At the PBEsol level, a (11$\bar{2}$0)-oriented surface of LiNbO$_2$ in P6$_3$/mmc (7.3 Å film) shows a CBM depth below vacuum of 2.72 eV. At the revPBE+D3 level, a 2D slab of ordered Bi$_2$Se$_{0.5}$S$_{2.5}$ in Pm (2 layers) (remark: doubtful) shows a CBM depth below vacuum of 4.99 eV. At the LAK level, a (110)-oriented surface of In$_2$O$_3$ in C2/m (6.4 Å film) shows a CBM depth below vacuum of 5.20 eV. Experiment gives In2O3 (Ia-3) an electron affinity of 4.5 eV. According to PBEsol+D3(BJ), a 2D slab of As$_2$Sb$_2$SeTe$_5$ in Pm (1 layer) (remark: doubtful) has a CBM depth below vacuum of 4.05 eV. According to PBEsol, a 2D slab of HfPtSSe$_3$ in Cm (1 layer) (remark: doubtful) has a CBM depth below vacuum of 4.80 eV. According to HSE06@PBE, a (100)-oriented surface of InGaSeTe in C2 (12.7 Å film) has a CBM depth below vacuum of 4.15 eV. According to LDA, a (001)-oriented surface of YN in Fm$\bar{3}$m (9.6 Å film) has a CBM depth below vacuum of 3.33 eV. According to PBE0@PBE, a 2D slab of WSeS in C2/m (3 layers) has a CBM depth below vacuum of 3.30 eV. According to PBEsol, a (11$\bar{2}$0)-oriented surface of wurtzite AlSb (4.4 Å film) has a CBM depth below vacuum of 3.85 eV. When AlSb (zincblende, F-43m) is measured, the electron affinity is 3.65 eV. According to PBE, a (001)-oriented surface of anatase-type ZrO$_2$ in I4$_1$/amd (8.0 Å film) has a CBM depth below vacuum of 2.62 eV. Experimentally, ZrO2 (phase not stated) has an electron affinity of 2.5 eV. According to PBE+D3(BJ), a (11$\bar{2}$0)-oriented surface of RbLuSe$_2$ in R$\bar{3}$m (6.2 Å film) has a CBM depth below vacuum of 2.43 eV. According to PBE+D3(BJ), a 2D slab of ordered Hf$_{0.25}$Zr$_{0.75}$S$_2$ in P$\bar{3}$m1 (1 layer) has a CBM depth below vacuum of 5.30 eV. According to PBE, a (110)-oriented surface of BeZnSe$_2$ in I$\bar{4}$2d (3.9 Å film) has a CBM depth below vacuum of 3.05 eV. According to PBEsol, a (010)-oriented surface of Al$_5$InN$_6$ in C2/m (13.3 Å film) has a CBM depth below vacuum of 4.05 eV. At the PBE level, a (010)-oriented surface of GaTaO$_4$ in Pmc2$_1$ (5.0 Å film) shows a CBM depth below vacuum of 4.50 eV. According to LAK, a slab cut parallel to the (001) plane of KO$_4$Cl (about 7 Å thick) has a CBM depth below vacuum of 1.75 eV.